Relaxed structures from a DFT study of CHOH adsorbed on Ir(111) precovered with 1.9 acac per nm²

They can include metastable forms and reference structures, such as a clean host or a free molecule. Learned potentials proposed many of the starting structures, and made any amorphous part.

A slab (C16H23Ir150O7), relaxed in rev-vdW-DF2 with the first 100 atoms held:
196
Lattice="13.643 0 0 -6.8215 11.8152 0 0 0 30" pbc="T T F"
Ir 1.364 0.788 6
Ir 4.093 0.788 6
Ir 6.821 0.788 6
Ir 9.55 0.788 6
Ir 12.279 0.788 6
Ir 0 3.151 6
Ir 2.729 3.151 6
Ir 5.457 3.151 6
Ir 8.186 3.151 6
Ir 10.914 3.151 6
Ir -1.364 5.514 6
Ir 1.364 5.514 6
Ir 4.093 5.514 6
Ir 6.822 5.514 6
Ir 9.55 5.514 6
Ir -2.729 7.877 6
Ir 0 7.877 6
Ir 2.729 7.877 6
Ir 5.457 7.877 6
Ir 8.186 7.877 6
Ir -4.093 10.24 6
Ir -1.364 10.24 6
Ir 1.364 10.24 6
Ir 4.093 10.24 6
Ir 6.822 10.24 6
Ir 0 0 8.228
Ir 2.729 0 8.228
Ir 5.457 0 8.228
Ir 8.186 0 8.228
Ir 10.914 0 8.228
Ir -1.364 2.363 8.228
Ir 1.364 2.363 8.228
Ir 4.093 2.363 8.228
Ir 6.822 2.363 8.228
Ir 9.55 2.363 8.228
Ir -2.729 4.726 8.228
Ir 0 4.726 8.228
Ir 2.729 4.726 8.228
Ir 5.457 4.726 8.228
Ir 8.186 4.726 8.228
Ir -4.093 7.089 8.228
Ir -1.364 7.089 8.228
Ir 1.364 7.089 8.228
Ir 4.093 7.089 8.228
Ir 6.821 7.089 8.228
Ir -5.457 9.452 8.228
Ir -2.729 9.452 8.228
Ir 0 9.452 8.228
Ir 2.729 9.452 8.228
Ir 5.457 9.452 8.228
Ir 0 1.575 10.456
Ir 2.729 1.575 10.456
Ir 5.457 1.575 10.456
Ir 8.186 1.575 10.456
Ir 10.914 1.575 10.456
Ir -1.364 3.938 10.456
Ir 1.364 3.938 10.456
Ir 4.093 3.938 10.456
Ir 6.822 3.938 10.456
Ir 9.55 3.938 10.456
Ir -2.729 6.301 10.456
Ir 0 6.301 10.456
Ir 2.729 6.301 10.456
Ir 5.457 6.301 10.456
Ir 8.186 6.301 10.456
Ir -4.093 8.665 10.456
Ir -1.364 8.665 10.456
Ir 1.364 8.665 10.456
Ir 4.093 8.665 10.456
Ir 6.821 8.665 10.456
Ir -5.457 11.027 10.456
Ir -2.729 11.027 10.456
Ir 0 11.027 10.456
Ir 2.729 11.027 10.456
Ir 5.457 11.027 10.456
Ir 1.364 0.788 12.684
Ir 4.093 0.788 12.684
Ir 6.821 0.788 12.684
Ir 9.55 0.788 12.684
Ir 12.279 0.788 12.684
Ir 0 3.151 12.684
Ir 2.729 3.151 12.684
Ir 5.457 3.151 12.684
Ir 8.186 3.151 12.684
Ir 10.914 3.151 12.684
Ir -1.364 5.514 12.684
Ir 1.364 5.514 12.684
Ir 4.093 5.514 12.684
Ir 6.822 5.514 12.684
Ir 9.55 5.514 12.684
Ir -2.729 7.877 12.684
Ir 0 7.877 12.684
Ir 2.729 7.877 12.684
Ir 5.457 7.877 12.684
Ir 8.186 7.877 12.684
Ir -4.093 10.24 12.684
Ir -1.364 10.24 12.684
Ir 1.364 10.24 12.684
Ir 4.093 10.24 12.684
Ir 6.822 10.24 12.684
Ir 0 0.003 14.868
Ir 2.736 0.006 14.907
Ir 5.448 0.003 14.907
Ir -1.36 2.382 14.915
Ir 1.369 2.37 14.944
Ir 4.086 2.358 14.915
Ir 6.81 2.359 14.891
Ir 9.548 2.378 14.9
Ir -2.728 4.736 14.906
Ir -0.001 4.717 14.948
Ir 5.437 4.716 14.915
Ir 8.193 4.736 14.908
Ir -4.085 7.081 14.897
Ir -1.357 7.076 14.927
Ir 1.36 7.075 14.904
Ir 4.079 7.074 14.885
Ir 6.83 7.08 14.913
Ir 0.012 9.44 14.926
Ir 2.726 9.435 14.913
Ir -5.451 9.453 14.886
Ir -2.715 9.463 14.905
Ir 5.449 9.459 14.884
Ir 1.38 11.812 14.928
Ir 4.096 11.812 14.895
Ir 2.729 4.726 14.959
Ir -4.092 8.682 17.045
Ir -0.026 1.514 17.065
Ir 2.709 1.53 17.14
Ir 8.172 1.591 17.075
Ir 10.907 1.561 17.061
Ir -1.373 3.892 17.113
Ir 1.375 3.921 17.126
Ir 6.854 3.94 17.058
Ir 4.141 3.979 17.129
Ir -2.746 6.342 17.143
Ir 5.447 6.331 17.059
Ir 8.155 6.294 17.127
Ir -1.364 8.669 17.069
Ir 1.354 8.7 17.111
Ir 4.18 8.673 17.13
Ir 6.869 8.666 17.056
Ir -5.499 11.007 17.054
Ir -2.719 11.005 17.134
Ir -0.013 11.067 17.071
Ir 2.676 11.071 17.106
Ir 5.455 1.607 17.195
Ir 9.57 3.929 17.191
Ir -0.001 6.298 17.155
Ir 2.734 6.383 17.181
Ir 5.446 11.023 17.215
C 4.538 9.947 18.709
C 4.697 2.188 19.135
O 4.504 3.555 19.077
O -1.898 3.791 19.073
C 10.457 4.299 19.131
C 2.014 6.983 19.14
O 1.737 8.351 19.102
C 3.285 1.534 19.191
O 1.217 3.949 19.216
C -3.048 5.848 19.199
C 0.615 6.268 19.196
O 8.29 6.509 19.236
O 3.293 10.513 19.191
O -2.979 11.015 19.245
H 2.697 9.713 19.389
H 5.151 9.615 19.562
H 2.611 2.212 19.737
C 9.445 6.555 19.749
C 3.254 0.193 19.762
C 0.728 4.944 19.816
H -2.139 6.095 19.768
H -0.049 6.918 19.791
H 6.615 2.35 20.106
H 9.655 2.55 20.106
H 3.943 7.22 20.065
H 3.274 5.584 20.237
C 3.016 6.653 20.233
H 5.856 0.746 20.286
C 5.661 1.827 20.255
C 9.669 3.64 20.252
H 8.634 4.008 20.285
H -3.349 8.211 20.754
H 1.44 0.177 20.854
C -4.035 7.377 20.991
C -4.315 11.775 21.039
H 5.232 2.151 21.223
H 10.158 3.854 21.223
C 0.322 4.736 21.241
H 2.603 6.938 21.22
H -0.774 4.61 21.254
H 8.644 7.782 21.319
H -4.208 10.738 21.376
H 0.778 3.822 21.643
H 2.848 0.657 21.82
H -3.567 6.788 21.795
H 0.576 5.606 21.862

A slab (C16H23Ir150O7), relaxed in rev-vdW-DF2 with the first 100 atoms held:
196
Lattice="13.643 0 0 -6.8215 11.8152 0 0 0 30" pbc="T T F"
Ir 1.364 0.788 6
Ir 4.093 0.788 6
Ir 6.821 0.788 6
Ir 9.55 0.788 6
Ir 12.279 0.788 6
Ir 0 3.151 6
Ir 2.729 3.151 6
Ir 5.457 3.151 6
Ir 8.186 3.151 6
Ir 10.914 3.151 6
Ir -1.364 5.514 6
Ir 1.364 5.514 6
Ir 4.093 5.514 6
Ir 6.822 5.514 6
Ir 9.55 5.514 6
Ir -2.729 7.877 6
Ir 0 7.877 6
Ir 2.729 7.877 6
Ir 5.457 7.877 6
Ir 8.186 7.877 6
Ir -4.093 10.24 6
Ir -1.364 10.24 6
Ir 1.364 10.24 6
Ir 4.093 10.24 6
Ir 6.822 10.24 6
Ir 0 0 8.228
Ir 2.729 0 8.228
Ir 5.457 0 8.228
Ir 8.186 0 8.228
Ir 10.914 0 8.228
Ir -1.364 2.363 8.228
Ir 1.364 2.363 8.228
Ir 4.093 2.363 8.228
Ir 6.822 2.363 8.228
Ir 9.55 2.363 8.228
Ir -2.729 4.726 8.228
Ir 0 4.726 8.228
Ir 2.729 4.726 8.228
Ir 5.457 4.726 8.228
Ir 8.186 4.726 8.228
Ir -4.093 7.089 8.228
Ir -1.364 7.089 8.228
Ir 1.364 7.089 8.228
Ir 4.093 7.089 8.228
Ir 6.821 7.089 8.228
Ir -5.457 9.452 8.228
Ir -2.729 9.452 8.228
Ir 0 9.452 8.228
Ir 2.729 9.452 8.228
Ir 5.457 9.452 8.228
Ir 0 1.575 10.456
Ir 2.729 1.575 10.456
Ir 5.457 1.575 10.456
Ir 8.186 1.575 10.456
Ir 10.914 1.575 10.456
Ir -1.364 3.938 10.456
Ir 1.364 3.938 10.456
Ir 4.093 3.938 10.456
Ir 6.822 3.938 10.456
Ir 9.55 3.938 10.456
Ir -2.729 6.301 10.456
Ir 0 6.301 10.456
Ir 2.729 6.301 10.456
Ir 5.457 6.301 10.456
Ir 8.186 6.301 10.456
Ir -4.093 8.665 10.456
Ir -1.364 8.665 10.456
Ir 1.364 8.665 10.456
Ir 4.093 8.665 10.456
Ir 6.821 8.665 10.456
Ir -5.457 11.027 10.456
Ir -2.729 11.027 10.456
Ir 0 11.027 10.456
Ir 2.729 11.027 10.456
Ir 5.457 11.027 10.456
Ir 1.364 0.788 12.684
Ir 4.093 0.788 12.684
Ir 6.821 0.788 12.684
Ir 9.55 0.788 12.684
Ir 12.279 0.788 12.684
Ir 0 3.151 12.684
Ir 2.729 3.151 12.684
Ir 5.457 3.151 12.684
Ir 8.186 3.151 12.684
Ir 10.914 3.151 12.684
Ir -1.364 5.514 12.684
Ir 1.364 5.514 12.684
Ir 4.093 5.514 12.684
Ir 6.822 5.514 12.684
Ir 9.55 5.514 12.684
Ir -2.729 7.877 12.684
Ir 0 7.877 12.684
Ir 2.729 7.877 12.684
Ir 5.457 7.877 12.684
Ir 8.186 7.877 12.684
Ir -4.093 10.24 12.684
Ir -1.364 10.24 12.684
Ir 1.364 10.24 12.684
Ir 4.093 10.24 12.684
Ir 6.822 10.24 12.684
Ir 5.463 0 14.898
Ir 10.926 0 14.879
Ir -1.346 2.358 14.91
Ir 1.357 2.356 14.903
Ir 4.097 2.356 14.901
Ir 6.819 2.357 14.9
Ir 9.543 2.359 14.895
Ir 0.01 4.722 14.885
Ir 2.735 4.734 14.894
Ir 5.472 4.733 14.939
Ir 8.175 4.726 14.938
Ir 10.911 4.725 14.89
Ir -1.361 7.09 14.88
Ir 1.377 7.102 14.912
Ir 4.091 7.099 14.905
Ir 6.81 7.083 14.948
Ir 9.534 7.089 14.914
Ir -2.74 9.445 14.889
Ir 2.728 9.45 14.918
Ir 5.459 9.444 14.937
Ir 8.174 9.44 14.908
Ir 0.008 9.46 14.946
Ir -6.812 11.814 14.936
Ir -4.115 11.806 14.902
Ir 1.353 11.812 14.913
Ir -2.723 11.029 17.036
Ir 2.732 1.586 17.066
Ir 5.431 1.561 17.15
Ir 10.907 1.575 17.074
Ir 4.069 3.904 17.051
Ir 6.848 3.94 17.109
Ir 9.609 3.938 17.056
Ir -1.354 3.966 17.081
Ir 1.366 3.953 17.076
Ir -2.696 6.304 17.074
Ir -0.004 6.285 17.071
Ir 5.44 6.274 17.106
Ir 8.228 6.296 17.123
Ir -1.393 8.64 17.061
Ir 1.332 8.637 17.125
Ir 6.817 8.657 17.149
Ir -5.427 11.05 17.117
Ir 0.012 11.022 17.129
Ir 5.435 11.042 17.075
Ir 2.756 11.075 17.064
Ir 8.201 1.589 17.188
Ir 2.744 6.282 17.185
Ir -4.079 8.696 17.19
Ir 4.07 8.708 17.16
Ir -0.006 1.594 17.315
O 7.273 3.559 19.045
C 7.451 2.195 19.124
O 4.926 6.139 19.061
C 3.635 6.632 19.127
C -4.818 9.291 19.134
O -5.028 10.655 19.079
C 0.01 1.567 19.217
C 6.024 1.563 19.192
O 8.043 6.301 19.2
C 3.756 8.189 19.202
C 7.413 8.607 19.197
O 1.445 8.801 19.219
O -0.263 11.045 19.23
H -1.021 3.119 19.474
C 6.008 0.228 19.775
H 0.531 0.784 19.794
H 5.38 2.253 19.761
C 7.513 7.273 19.799
H 4.654 8.44 19.788
C 2.579 8.834 19.77
H 6.758 9.264 19.795
O -0.57 2.425 20.035
H -2.864 9.438 20.024
H 9.366 2.358 20.099
H 2.861 4.866 20.087
C 2.86 5.953 20.246
C -3.823 8.943 20.231
H 8.594 0.76 20.295
C 8.408 1.842 20.253
H 1.818 6.3 20.286
H -3.641 7.861 20.287
H 4.252 0.137 20.953
H 3.387 10.373 20.988
C 5.339 0.007 21.097
C 2.675 9.537 21.09
H 7.98 2.18 21.216
H 3.352 6.163 21.217
C 7.091 7.041 21.216
H -4.204 9.303 21.206
H 6.005 7.201 21.288
H 1.695 9.923 21.395
H 7.324 6.013 21.517
H -1.29 10.809 21.471
H 5.663 0.762 21.828
H 7.581 7.766 21.885
H 3.08 8.861 21.86
